Calculated properties

Calculations on a hexagonal Zr-Cu-In compound Zr5CuIn3(10-10) slab [No. 189] with RPBE yield an E_ads of COOH (RPBE) of -2.25 eV, an E_ads of HCOO (RPBE) of -3.31 eV and a RPBE adsorption energy difference (COOH minus HCOO) of 1.059 eV. With RPBE, we obtain for a tetragonal Gd-Mg-Sn compound GdMg2Sn(001) slab [No. 139] (slab: large) an E_ads of COOH (RPBE) of -1.51 eV, an E_ads of HCOO (RPBE) of -3.30 eV and a RPBE adsorption energy difference (COOH minus HCOO) of 1.786 eV. With RPBE, we obtain for rhombohedral AsCuSiTe [No. 160] (remark: −0.76 eV and −0.52 eV on other faces) an E_ads of COOH (RPBE) of -1.04 eV. Calculations on tetragonal In-Bi compound In5Bi3 [No. 140] with RPBE (remark: +0.42 eV on another face) yield an E_ads of COOH (RPBE) of 0.16 eV. Calculations on a rhombohedral La-Mg-Ni compound LaMg2Ni9(02-21) slab [No. 166] with RPBE yield an E_ads of COOH (RPBE) of -1.80 eV, an E_ads of HCOO (RPBE) of -2.34 eV and a RPBE adsorption energy difference (COOH minus HCOO) of 0.541 eV. Calculations on the (101) surface plane of tetragonal gold indium telluride (AuInTe2) [No. 122] (slab: large) with RPBE (remark: relaxed again to a volume 9% larger than its try's) yield an E_ads of COOH (RPBE) of 0.50 eV, an E_ads of HCOO (RPBE) of -0.31 eV and a RPBE adsorption energy difference (COOH minus HCOO) of 0.808 eV. Calculations on monoclinic Cu-In compound Cu11In9 [No. 10] with RPBE (remark: relaxed again to a volume 8% larger than its try's) yield an E_ads of COOH (RPBE) of 0.00 eV. With RPBE, we obtain for the (001) surface plane of tetragonal holmium scandium telluride (HoScTe) [No. 129] an E_ads of COOH (RPBE) of -1.68 eV, an E_ads of HCOO (RPBE) of -3.35 eV and a RPBE adsorption energy difference (COOH minus HCOO) of 1.673 eV.